First-principles data

* AlP (F-43m) with 6.25% of the Al atoms replaced by Cd (1.5×10²¹ cm⁻³), periodic array of neutral dopants, at the undoped r2SCAN lattice, no spin-orbit coupling: LAK on r²SCAN geometries (remark: not checked against measurements) spectral weight kept by the unfolded band (at the Fermi surface) 56 %, share of the band on Cd (at the Fermi surface) 9.3 %, share of the band on the replaced atom before doping (at the Fermi surface) 1.1 %
* AlP (F-43m) with 6.25% of the Al atoms replaced by Zn (1.5×10²¹ cm⁻³), periodic array of neutral dopants, at the undoped r2SCAN lattice, no spin-orbit coupling: LAK on r²SCAN geometries (remark: not checked against measurements) spectral weight kept by the unfolded band (at the Fermi surface) 69 %, share of the band on Zn (at the Fermi surface) 7.6 %, share of the band on the replaced atom before doping (at the Fermi surface) 1.1 %